Calculated properties

Q: What does HSE06 hybrid DFT give for an interstitial B atom (B_i) in monoclinic hafnium(IV) oxide (charge -2, spin 1/2, about C1 symmetry, nucleus: Hf with 7 O at 2.05 to 2.24 Å, 4.72 Å from the atom with the most spin) (remark: hardly checked against measurements for such a metal; this charge is never the stable one; the orbital term is left out, and may be large; the isotropic part lacks core polarization)?
A: The ¹⁷⁷Hf principal hyperfine coupling constant (smallest in magnitude) is 18.3 MHz, the intermediate-magnitude principal value of the ¹⁷⁷Hf hyperfine tensor is 18.9 MHz and the principal component of A(¹⁷⁷Hf) with the largest absolute value is 22.6 MHz.

Task: estimate the HSE06 hybrid DFT result for an oxygen divacancy (V_O–V_O) in hafnon (hafnium(IV) silicate) (charge -1, spin 1/2, about C1 symmetry, nucleus: Hf with 7 O at 2.11 to 2.28 Å, 3.49 Å from the atom with the most spin) (remark: hardly checked against measurements for such a metal; this charge is never the stable one; the orbital term is left out, and may be large; the isotropic part lacks core polarization).
Answer: ¹⁷⁷Hf principal hyperfine coupling constant (smallest in magnitude) 36.6 MHz, intermediate-magnitude principal value of the ¹⁷⁷Hf hyperfine tensor 41.3 MHz and principal component of A(¹⁷⁷Hf) with the largest absolute value 53.8 MHz

Q: What does HSE06 hybrid DFT give for N on O's site next to a vacancy of O in HfZrO4 (Pc) (polar orthorhombic phase, Hf and Zr in alternate (001) planes, charge 0, spin 1/2, on the O site with 1 Hf and 2 Zr at a mean 2.11 Å and the O site with 2 Hf and 2 Zr at a mean 2.19 Å, about C1 symmetry, nucleus: Hf with 6 O at 2.06 to 2.27 Å and 1 N at 2.15 Å, 6.1 Å from the atom with the most spin) (remark: the isotropic part lacks core polarization)?
A: The ¹⁷⁷Hf principal hyperfine coupling constant (smallest in magnitude) is 23.8 MHz, the intermediate-magnitude principal value of the ¹⁷⁷Hf hyperfine tensor is 24.7 MHz and the principal component of A(¹⁷⁷Hf) with the largest absolute value is 26.9 MHz.